Computed values

formula & system & theory & remark & result \\
\hline
OH-terminated amorphous HfO$_{2}$ (6.7 OH nm⁻²) & dimethylbis(methylcyclopentadienyl)hafnium adsorbed on a full inhibitor layer of acetylacetone (enol) (bound by Hacac + OH* → C5H7O2* + H2O; 3.3 per nm²), 1.19 nm² surface unit cell & r2SCAN+rVV10 & not checked against measurements; one patch of a glass that a learned potential made & molecular adsorption energy (negative if bound) -0.70 eV \\
pristine TiN(100) & reaction C2H6ClSi* → CH3* + CH3ClSi* at a full inhibitor layer of dichlorodimethylsilane (bound by SiMe2Cl2 → SiC2H6Cl* + Cl*; 1.7 per nm²), 1.78 nm² surface unit cell & transition-state theory on optB88-vdW//r2SCAN+rVV10 & r2SCAN+rVV10 missed its lab check on layers' densities and losses; with estimated vibrations & Arrhenius activation energy of the forward reaction (250 °C) 1.74 eV; log10 of the rate constant of the forward reaction in s⁻¹ (250 °C) -3.5; log10 of the forward rate per site in s⁻¹, ignoring the reverse reaction (250 °C) -3.5 \\